Simulation summary

| compound | case | method | remark | result |
|---|---|---|---|---|
| amorphous Ga-Zn oxide (Ga:Zn = 1:2) | O atom (neighbours Ga at 1.82 Å (which has 4 O), Zn at 1.93 Å (4 O), Zn at 2.10 Å (5 O); 2.74 Å from the defect) at interstitial H (charge -1; as H on metal; nearest metals Zn at 1.6 Å, Zn at 1.7 Å, Zn at 2.9 Å, Zn at 3.1 Å and Ga at 3.2 Å) | r²SCAN ΔSCF | not checked against measurements; a learned potential made the glass; usually not the lowest form at this charge; without the cell's charged background, about 0.2 eV higher per unit of positive charge | O 1s binding energy relative to the average for oxygen in the defect-free film -0.86 eV |
| hydroxylated (010) surface of β-Ga2O3 with OH densities of 5.8 nm⁻² (terminal) and 5.8 nm⁻² (bridging) | O atom (in CHO2; bonded to C, and to Ga of the surface; one of 2 alike) of the adsorbed product of the step OH* + HCOOH → O2CH* + H2O, surface coverage 0.73 nm⁻² | PBEsol ΔSCF on r²SCAN+rVV10 geometries | not checked against measurements; the product may have lower forms | ΔBE(O 1s) vs. O bonded to C in HCOOH(g) -1.65 eV |
| amorphous HfO2 on amorphous InGaZn4O7 | O atom (bonded to 2 Zn at 1.95 to 1.97 Å and 1 Hf at 2.06 Å; 3.1 Å from the defect's centre; 0.5 Å into the amorphous InGaZn4O7 from the interface) at an O vacancy (charge 0; 2.7 Å into the amorphous InGaZn4O7 from the interface) in a stack | PBEsol ΔSCF on HSE06 geometries | atoms' shifts narrowly missed their lab check; one small model of the interface | oxygen 1s binding energy minus its average over the interior of the amorphous InGaZn4O7 lacking the defect -0.24 eV; O 1s binding energy shift due to initial-state effects, relative to the line averaged over the interior of the amorphous InGaZn4O7 before the defect is introduced -0.35 eV; final-state contribution to the O 1s core-level shift relative to the mean line inside defect-free amorphous InGaZn4O7 0.11 eV |
| amorphous In-Zn oxide (In:Zn = 5:1) | O atom (neighbours In at 2.07 Å (which has 5 O), In at 2.15 Å (6 O), In at 2.18 Å (6 O); 2.62 Å from the defect) at an O vacancy holding one H (charge -1; as H on metal; the missing O was bonded to 4 In; nearest metals In at 1.7 Å, In at 2.4 Å, In at 2.4 Å, In at 2.8 Å and Zn at 3.4 Å) | HSE06 ΔSCF on r²SCAN geometries | not checked against measurements; a learned potential made the glass; metals trap two of the electrons, and in HSE06 such forms are almost never as stable as charge +1; without the cell's charged background, about 0.2 eV higher per unit of positive charge | O 1s binding energy relative to the average for oxygen in the defect-free film -0.54 eV |
| Si2N2O/Si(001) interface | O atom (bonded to 2 Si at 1.58 to 1.61 Å with an angle of 147°; 3.0 Å from the defect's centre; 2.6 Å into the amorphous Si2N2O from the interface) at a Si dangling bond (backed by two N and one O) with added F (charge 0; 3.2 Å into the amorphous Si2N2O from the interface) in a stack | HSE06 ΔSCF | atoms' shifts narrowly missed their lab check; one small model of the interface | oxygen 1s binding energy minus its average over the interior of the amorphous Si2N2O lacking the defect -0.16 eV |
| SiO2(101) (α-cristobalite, OSiMe3: 2.4 nm⁻², OH: 2.4 nm⁻²) | O atom (in a molecule with no bond to the surface; bonded to H and S; donating an H bond to O) of intact adsorbed MeSO3H, surface coverage 0.61 nm⁻² | PBEsol ΔSCF on r²SCAN+rVV10 geometries | not checked against measurements; one of several forms of this termination | core-level O 1s binding-energy shift (relative to O bonded to H and S in gaseous MeSO3H) -1.85 eV |
| amorphous oxide of In and Zn in the atomic ratio 2:1 | O atom (neighbours In at 2.06 Å (which has 5 O), In at 2.08 Å (5 O), In at 2.09 Å (4 O); 2.54 Å from the defect) at an O vacancy with one H 3.3 Å away (charge -1; as H on metal; the missing O was bonded to 3 In and 1 Zn; the metals nearest to the vacant site are In at 1.8 Å, In at 1.9 Å, In at 2.0 Å, In at 3.4 Å and In at 3.5 Å) | HSE06 ΔSCF on r²SCAN geometries | not checked against measurements; a learned potential made the glass; metals trap two of the electrons, and in HSE06 such forms are almost never as stable as charge +1; without the cell's charged background, about 0.2 eV higher per unit of positive charge | O 1s binding energy relative to the average for oxygen in the defect-free film -0.85 eV |
| Al0.25Ga0.75N(0001)–Al2O3 interface structure | O atom (bonded to 3 Al at 1.83 to 2.03 Å; 1.4 Å from the defect's centre; 2.4 Å into the amorphous Al2O3 from the interface at the N face (000-1) of Al0.25Ga0.75N) at an O vacancy (charge +2; 1.7 Å into the amorphous Al2O3 from the interface at the N face (000-1) of Al0.25Ga0.75N) in a stack | PBEsol ΔSCF on HSE06 geometries | atoms' shifts narrowly missed their lab check; one small model of the interface; the glass has partly ordered; includes a wider rearrangement of the stack | oxygen 1s binding energy minus its average over the interior of the amorphous Al2O3 lacking the defect 1.18 eV; O 1s binding energy shift due to initial-state effects, relative to the line averaged over the interior of the amorphous Al2O3 before the defect is introduced 1.54 eV; final-state contribution to the O 1s core-level shift relative to the mean line inside defect-free amorphous Al2O3 -0.36 eV |
| amorphous Al2O3 on amorphous InGaZnO4 | O atom (bonded to 1 H at 0.99 Å, 1 Ga at 1.91 Å and 1 Zn at 1.98 Å; bonded to the added H; 1.5 Å into the amorphous InGaZnO4 from the interface) at Fe on Ga's site with added H (charge +1; spin moment 5 μB; 1.6 Å into the amorphous InGaZnO4 from the interface) in a stack | HSE06 ΔSCF | atoms' shifts narrowly missed their lab check; one small model of the interface; the mean of any spin-split line | O 1s chemical shift relative to the same atom in the absence of the defect 2.48 eV |
| SiO2 on 4H-SiC(11-20) | O atom (bonded to 1 C at 1.48 Å and 1 Si at 1.70 Å with an angle of 119°; 2.6 Å from the defect's centre; 0.9 Å into the amorphous SiO2 from the interface) at an O vacancy (charge 0; 3.1 Å into the amorphous SiO2 from the interface) in a stack | r²SCAN ΔSCF on HSE06 geometries | atoms' shifts narrowly missed their lab check; one small model of the interface | oxygen 1s binding energy minus its average over the interior of the amorphous SiO2 lacking the defect -0.89 eV |
| SiO2 film on the Si(001) substrate in model 2 | O atom (bonded to 2 Si at 1.62 Å with an angle of 124°; 3.3 Å from the defect's centre; 5.0 Å into the amorphous SiO2 from the other interface) at an O vacancy (charge 0; 5.2 Å into the amorphous SiO2 from the interface) in a stack | PBEsol ΔSCF on HSE06 geometries | atoms' shifts narrowly missed their lab check; one small model of the interface | oxygen 1s binding energy minus its average over the interior of the amorphous SiO2 lacking the defect 0.00 eV; O 1s binding energy shift due to initial-state effects, relative to the line averaged over the interior of the amorphous SiO2 before the defect is introduced 0.02 eV; final-state contribution to the O 1s core-level shift relative to the mean line inside defect-free amorphous SiO2 -0.02 eV |
| amorphous SiO2 with an orthorhombic Hf0.5Zr0.5O2(100) overlayer | O atom (bonded to 2 Si at 1.69 to 1.70 Å, 1 Hf at 2.52 Å and 1 Zr at 2.79 Å; 2.8 Å from the defect's centre; 0.4 Å into the amorphous SiO2 from the interface) at an O vacancy with added Cl (charge +1; 0.1 Å into the amorphous SiO2 from the interface) in a stack | HSE06 ΔSCF | atoms' shifts narrowly missed their lab check; one small model of the interface; the alloy is an ordered stand-in | O 1s chemical shift relative to the same atom in the absence of the defect -0.15 eV |
| HfO2 (monoclinic, (001) orientation) on SiO2 (amorphous) | O atom (bonded to 2 Si at 1.63 to 1.66 Å with an angle of 118°; 5.2 Å from the defect's centre; 1.2 Å into the amorphous SiO2 from the interface) at an O vacancy (charge 0; 2.5 Å into the monoclinic HfO2 from the interface) in a stack | HSE06 ΔSCF | atoms' shifts narrowly missed their lab check; one small model of the interface | O 1s chemical shift relative to the same atom in the absence of the defect -0.05 eV |
| a-In–Ga–Zn–O with cation ratio In:Ga:Zn = 2:3:1 | O atom (of a hydroxyl; neighbours Ga at 2.18 Å (which has 5 O), In at 2.21 Å (6 O), In at 2.45 Å (4 O); H at 0.971 Å; 0.97 Å from the defect) at interstitial H (charge -1; as a hydroxyl; nearest metals Ga at 2.5 Å, In at 2.7 Å, Ga at 2.9 Å, In at 2.9 Å and Ga at 3.1 Å) | LAK ΔSCF on r²SCAN geometries | a learned potential made the glass; metals trap two of the electrons, and in HSE06 such forms are almost never as stable as charge +1; without the cell's charged background, about 0.2 eV higher per unit of positive charge | O 1s binding energy relative to the average for oxygen in the defect-free film 0.86 eV |
| amorphous Al2O3 on amorphous InGa3Zn2O8 | O atom (bonded to 2 Al at 1.74 to 1.82 Å and 1 Ga at 1.83 Å; 4.8 Å from the defect's centre; 0.2 Å into the amorphous Al2O3 from the interface) at an O vacancy (charge 0; 0.2 Å into the amorphous InGa3Zn2O8 from the interface) in a stack | PBEsol ΔSCF on HSE06 geometries | atoms' shifts narrowly missed their lab check; one small model of the interface | oxygen 1s binding energy minus its average over the interior of the amorphous Al2O3 lacking the defect -0.04 eV; O 1s binding energy shift due to initial-state effects, relative to the line averaged over the interior of the amorphous Al2O3 before the defect is introduced 0.19 eV; final-state contribution to the O 1s core-level shift relative to the mean line inside defect-free amorphous Al2O3 -0.23 eV |
| amorphous In-Zn oxide (In:Zn = 1:2) | O atom (neighbours Zn at 1.95 Å (which has 4 O), Zn at 1.98 Å (4 O), In at 2.04 Å (5 O), Zn at 2.06 Å (4 O); 3.08 Å from the defect) at an O vacancy with one H 3.9 Å away (charge -1; as H on metal; the missing O was bonded to 1 In and 3 Zn; the metals nearest to the vacant site are In at 1.7 Å, Zn at 1.8 Å, In at 2.4 Å, In at 2.5 Å and Zn at 3.2 Å) | LAK ΔSCF on r²SCAN geometries | not checked against measurements; a learned potential made the glass; it may ionize in a larger cell; metals trap two of the electrons, and in HSE06 such forms are almost never as stable as charge +1; includes a lasting rearrangement of the glass; without the cell's charged background, about 0.2 eV higher per unit of positive charge | O 1s binding energy relative to the average for oxygen in the defect-free film -0.14 eV |
| a-Al2O3 between two Mo(110) contacts (6.2 extra O/nm²) | O atom (bonded to 3 Al at 1.74 to 1.93 Å; 2.8 Å from the defect's centre; 3.1 Å into the amorphous Al2O3 from the electrode's outer plane) at H on O's site (1.0 Å outside the electrode's outer plane) in a stack | LAK ΔSCF on r²SCAN geometries | atoms' shifts narrowly missed their lab check; one small model of the interface; the stack has a lower, rebuilt form | O 1s chemical shift relative to the same atom in the absence of the defect 0.03 eV |
| a-In–Ga–Zn–O with cation ratio In:Ga:Zn = 1:3:6 | hydroxyl's O at interstitial H (charge -1; with two electrons trapped on metals) | HSE06 ΔSCF on r²SCAN geometries | a learned potential made the glass; without the cell's charged background, about 0.2 eV higher per unit of positive charge; some sites may ionize in a larger cell; some sites include a lasting rearrangement of the glass; most sites are probably less stable than at charge +1 | mean O 1s core-level binding-energy shift over 32 sites (relative to the O mean in the defect-free film) 0.87 eV; O 1s core-level shift (CLS) from the mean O 1s BE of the defect-free film, minimum across 32 sites -0.16 eV; O 1s BE shift vs. the defect-free film's O mean (highest of 32 sites) 2.14 eV; average O 1s binding energy of the 7 sites bonded to 1 Ga and 1 Zn minus the average for O in the defect-free film 0.90 eV; average O 1s binding energy of the 9 sites bonded to 1 Ga and 2 Zn minus the average for O in the defect-free film 1.23 eV; average O 1s binding energy of the 3 sites bonded to 1 In and 2 Zn minus the average for O in the defect-free film 0.84 eV |
| non-crystalline HfO2 layer over a non-crystalline InGaZnO4 underlayer | O atom (bonded to 1 Ga at 1.91 Å, 2 Zn at 2.02 to 2.16 Å and 1 Sn at 2.15 Å; bonded to the added Sn; 1.7 Å into the amorphous InGaZnO4 from the interface) at Sn on Ga's site (charge +1; 3.3 Å into the amorphous InGaZnO4 from the interface) in a stack | PBEsol ΔSCF on HSE06 geometries | atoms' shifts narrowly missed their lab check; one small model of the interface; includes a wider rearrangement of the stack | O 1s chemical shift relative to the same atom in the absence of the defect 0.85 eV; initial-state component of the O 1s CLS vs. the same atom in the defect-free cell 0.97 eV; final-state term of ΔEB(O 1s) relative to the same atom in the defect-free model -0.12 eV |
| non-crystalline Al2O3 carrying 7.2 fluorine atoms per nm² of surface | O atom (bonded to C) of intact adsorbed CO2, surface coverage 0.90 nm⁻² | r²SCAN ΔSCF on r²SCAN+rVV10 geometries | not checked against measurements; one small patch, and a learned potential made the glass; the surface is metastable, as it has a lower form; less sure, as electrons probably drifted into a level that the hole pulls down | ΔBE(O 1s) vs. O bonded to C in CO2(g) 0.93 eV; final-state effect on the O 1s core-electron binding energy shift from O bonded to C in gaseous CO2 -1.07 eV |
| Si(110), with one H on each top Si atom | O atom (in C5H3F6O2; bonded to H and C; donating an H bond to O) of reacted hexafluoroacetylacetone (enol) (turned into C5H3F6O2 (with H from the slab, on Si)), coverage 0.80 per nm² | r²SCAN ΔSCF on r²SCAN+rVV10 geometries | not checked against measurements; other products may be lower | ΔEB(O 1s) relative to O bonded to H and C in the free Hhfac molecule -2.02 eV; initial-state part of the O 1s shift (relative to O bonded to H and C in gaseous Hhfac) -0.86 eV; final-state (screening) part of the O 1s shift (relative to O bonded to H and C in gaseous Hhfac) -1.16 eV |
| amorphous oxide of In and Ga in the atomic ratio 1:1 | O atom (neighbours Ga at 1.85 Å (which has 4 O), In at 2.15 Å (5 O), In at 2.22 Å (6 O), In at 2.23 Å (5 O); 1.47 Å from the defect) at an O vacancy (charge +2; the missing O was bonded to 3 In and 1 Ga; nearest metals In at 2.0 Å, In at 2.1 Å, Ga at 2.3 Å, In at 2.5 Å and Ga at 3.3 Å) | r²SCAN ΔSCF | not checked against measurements; a learned potential made the glass; without the cell's charged background, about 0.2 eV higher per unit of positive charge | O 1s binding energy relative to the average for oxygen in the defect-free film 0.54 eV |
| amorphous Al2O3 on amorphous InGaZn4O7 | O atom (bonded to 2 Al at 1.79 to 1.80 Å and 1 Zn at 1.92 Å; bonded to the added Zn; 2.4 Å into the amorphous Al2O3 from the interface) at Zn on Al's site (charge -1; 2.1 Å into the amorphous Al2O3 from the interface) in a stack | PBEsol ΔSCF on HSE06 geometries | atoms' shifts narrowly missed their lab check; one small model of the interface | oxygen 1s binding energy minus its average over the interior of the amorphous Al2O3 lacking the defect -0.17 eV; O 1s binding energy shift due to initial-state effects, relative to the line averaged over the interior of the amorphous Al2O3 before the defect is introduced 0.17 eV; final-state contribution to the O 1s core-level shift relative to the mean line inside defect-free amorphous Al2O3 -0.34 eV |
| W(110)/monoclinic HfO2(010)/W(110) with an excess of 5.6 O atoms nm⁻² | O atom (bonded to 2 Hf at 1.95 to 1.99 Å and 1 W at 2.15 Å; 2.0 Å from the defect's centre; 2.2 Å into the monoclinic HfO2(010) from the electrode's outer plane) at an O vacancy (3.9 Å into the monoclinic HfO2(010) from the electrode's outer plane) in a stack | r²SCAN ΔSCF | atoms' shifts narrowly missed their lab check; one small model of the interface; includes a wider rearrangement of the stack | O 1s chemical shift relative to the same atom in the absence of the defect 0.20 eV |